1. MgAs$_{4}$ (No. 92): r²SCAN+rVV10 minimum site-exchange energy of two unlike atoms 2.70 eV
2. KPdGa$_{2}$Ge (No. 20): r²SCAN+rVV10 Wulff-shape surface energy Σγ_hkl A$_{hkl}$/ΣA_hkl 0.76 J/m², percentage area of the main crystallographic form in the equilibrium habit 20 %, equilibrium morphology flatness 1.025, elongation of the Wulff polyhedron 1.02, sphericity of the equilibrium crystal shape 0.96, ΔE$_{f}$ (5 nm particle) -0.147 eV atom⁻¹
3. MgNi2 (Fd-3m), (110) surface: r²SCAN+rVV10 work function Φ 4.16 eV
4. Sb2OSe2 (P4/nmm), (001) surface: r²SCAN+D4 specific surface energy 0.22 J/m²
5. (100) Rb$_{2}$SrBr$_{4}$ surface (No. 55): r²SCAN+rVV10 specific surface energy 0.30 J/m²
6. Mn$_{3}$Al$_{2}$B$_{2}$ (No. 65), nonmagnetic calculation: r²SCAN bulk modulus B 226 GPa
7. Zr$_{4}$Pt$_{2}$N (No. 227): r²SCAN E$_{surf}$ for the lowest-energy termination of the most easily formed face in the N-rich limit 1.89 J/m², WF of the most easily formed facet in its most stable termination at the nitrogen-rich chemical potential limit 2.97 eV
8. UCuSb2 (P21/m): r²SCAN+rVV10 cell volume per atom 23.0 Å3/atom
9. 3R beta-CuSCN (R3m): r²SCAN density 2.98 g/cm^3, decomposition energy (negative if stable) 286 meV atom⁻¹, atomization energy per atom 4.68 eV atom⁻¹; vs experiment: CuSCN (orthorhombic, Pbca): density = 2.98 g/cm³
10. LaPt4Ga6 (P-6m2), neutral Ga vacancy, Ga-rich: r²SCAN energy of formation 1.45 eV
11. Ti8CoOs3 (P4/mmm): r²SCAN density 9.26 g/cm^3, decomposition energy (negative if stable) 52 meV atom⁻¹, atomization energy per atom 6.00 eV atom⁻¹, Fermi-level density of states 0.95 per eV per atom
12. Ba(BrO$_{3}$)$_{2}$ (No. 43): r²SCAN+rVV10 density 4.12 g/cm^3, decomposition energy (negative if stable) 116 meV atom⁻¹, atomization energy per atom 3.26 eV atom⁻¹
13. Dy$_{2}$Re$_{2}$Si$_{2}$B (No. 12): r²SCAN cell volume per atom 17.4 Å3/atom
14. Ba$_{2}$NdSbO$_{6}$ (No. 148), ion: Cu, by: interstitial, directions: 1: a search for hops corrected in HSE06 (with a learned potential, which alone relaxed some or all structures) HSE06-calculated migration energy E$_{m}$ of Cu_i along the easiest route 1.255 eV
15. (001) Mn$_{5}$Co$_{6}$Ge surface (No. 71): r²SCAN specific surface energy 2.15 J/m²
16. CoNiAs$_{2}$ (No. 164): r²SCAN (remark: the magnetic order is undecided) maximum local moment m$_{max}$ 0.39 μ_B, magnetization 0.00 T, absolute spin polarisation at the Fermi level 0.00 %, magnetic energy difference ΔE = E$_{other}$ − E$_{FM}$ (lowest-energy other order) -3 meV per magnetic atom
17. Zn$_{2}$SeS (No. 115): HSE06+D3 ΔH$_{f}$ -0.89 eV atom⁻¹
18. sphene (CaTiSiO$_{5}$) (No. 15): r²SCAN ΔH$_{f}$ -3.33 eV atom⁻¹; vs experiment: CaTiSiO5 (P21/c): formation enthalpy = -2601.4 kJ/mol, or -3.3702 eV/atom (298.15 K)
19. Pt$_{15}$AgB$_{16}$ (No. 8): r²SCAN elastic shear modulus 69 GPa, elastic modulus (E) 186 GPa
20. NbSn (Pnma), (111) surface: r²SCAN specific surface energy 1.01 J/m²
21. ZrTi$_{2}$O$_{6}$ (No. 1): r²SCAN+U ΔH$_{f}$ -3.45 eV atom⁻¹
22. Hg$_{2}$ZnS$_{3}$ (No. 9): r²SCAN+rVV10 elastic shear modulus 19 GPa, elastic modulus (E) 52 GPa
23. monoclinic Rb3GdBr6 (C2): r²SCAN+rVV10 (remark: the magnetic order is undecided) maximum local moment m$_{max}$ 6.97 μ_B, magnetization 0.19 T, magnetic energy difference ΔE = E$_{other}$ − E$_{FM}$ (lowest-energy other order) 0.0 meV per magnetic atom
24. Zn4V2O9 (P21), W on V's site: r²SCAN, against HSE06's band edges position of the defect's donor level below E$_{CBM}$ 0.93 eV, depth ΔE of the deepest defect level from the closer of E$_{c}$ and E$_{v}$ 0.93 eV
25. (10-1) Sc$_{5}$O$_{7}$ surface (No. 12): r²SCAN+rVV10 specific surface energy 1.19 J/m²
26. La3Mg3Ru2 (C2/m): r²SCAN elastic shear modulus 21 GPa, elastic modulus (E) 54 GPa
27. BaIn$_{2}$P$_{2}$ (No. 194): HSE theoretical energy band gap 0.71 eV
28. YAg3Cl6 (R-3): r²SCAN theoretical energy band gap 3.45 eV
29. Hf32O (Pm-3m), no spin: r²SCAN cell volume per atom 21.7 Å3/atom
30. Ca$_{3}$Ag$_{2}$Al$_{7}$ (No. 166): RPBE ΔE_N (RPBE) -0.90 eV
31. Al$_{2}$SnO$_{4}$ (No. 40): r²SCAN density 3.99 g/cm^3, decomposition energy (negative if stable) 82 meV atom⁻¹, atomization energy per atom 5.80 eV atom⁻¹
32. SrAg$_{2}$GeS$_{4}$ (No. 121): r²SCAN ΔH$_{f}$ -0.88 eV atom⁻¹